Calculated properties

formula  space group  system  functional  remark  result
Ca3MoO6  R3  -  RPA@r2SCAN  -  formation energy -2.84 eV per atom
rubidium cadmium trichloride (RbCdCl3)  P63/mmc  -  DFT-r2SCAN  -  theoretical smallest direct gap 4.238 eV
RbVOCl4  C2  -  DFT-HSE06  doubtful  mean electron effective mass 3.54 electron masses
Br6 K3 Sc1  C2/m  -  r2SCAN+D3(BJ)-ATM  doubtful  hole mass (harmonic mean over directions) 5.208 m_e
Cu2 In1 N1  R-3m  -  DFT-HSE06  -  theoretical band gap 0.00 eV
Au1 Ga3 Ni4  P4/mmm  -  DFT-PBEsol  -  bulk modulus 182 GPa
ordered Mg0.5Zn0.5Se  I-42d  -  DFT-r2SCAN  -  mean electron effective mass 0.18 electron masses
Co2AlGe  P4/mmm  on the lattice of Co2AlSi  DFT-HSE06  -  density of states within about 0.2 eV of the Fermi level 0.186 states/eV per atom; spin polarisation near the Fermi level 23.50 %; largest spin moment on one atom 0.917 μB